Computed values

| formula | space group | system | functional | remark | result |
|---|---|---|---|---|---|
| polar orthorhombic hafnium oxide | Pca21, no. 29 | Sc–vacancy defect pair (ScHf–VO), charge +2, spin 1/2, on the O site with 3 Hf at a mean 2.10 Å, about C1 symmetry, nucleus: O with 2 Hf at 2.06 to 2.18 Å and 1 Sc at 2.09 Å, 2.73 Å from the atom with the most spin | DD-PBE0 on HSE06 geometries | the electron may be partly the host's own; the sign means little, as η is near 1 | ¹⁷O quadrupolar coupling constant CQ -1.13 MHz |
| HZO (HfZrO4) | Pc, no. 7 | La–W defect pair (LaZr–WHf), polar orthorhombic phase, Hf and Zr in alternate (001) planes, charge -2, spin 3/2, about C1 symmetry, nucleus: O with 2 Zr at 2.01 to 2.14 Å and 1 W at 2.06 Å, 2.06 Å from the atom with the most spin | DD-PBE0 on HSE06 geometries | the sign means little, as η is near 1 | ¹⁷O quadrupolar coupling constant CQ -2.04 MHz |
| monoclinic ZrO2 | P21/c | In on Zr's site, charge +1, spin 1, about C1 symmetry, nucleus: O with 3 Zr at 2.05 to 2.18 Å, 2.7 Å from the atom with the most spin | r²SCAN on HSE06 geometries | a lower, rearranged state exists | ¹⁷O quadrupolar coupling constant CQ -1.87 MHz; N↑ − N↓ in the atom's Voronoi cell 0.098 electrons |
| hafnon (hafnium silicate) | - | P–Y defect pair (PSi–YHf), charge +1, spin 1/2, about Cs symmetry, nucleus: O with 1 Si at 1.59 Å, 1 Hf at 2.12 Å and 1 Y at 2.35 Å, 2.52 Å from the atom with the most spin | r²SCAN on HSE06 geometries | - | ¹⁷O quadrupolar coupling constant CQ -2.70 MHz; N↑ − N↓ in the atom's Voronoi cell 0.039 electrons |
| α-alumina | - | Y–Y defect pair (YAl–YAl), charge +2, spin 1, about C1 symmetry, nucleus: O with 4 Al at 1.88 to 2.02 Å, 2.46 Å from the atom with the most spin | r²SCAN on HSE06 geometries | - | ¹⁷O quadrupolar coupling constant CQ -0.95 MHz; N↑ − N↓ in the atom's Voronoi cell 0.128 electrons |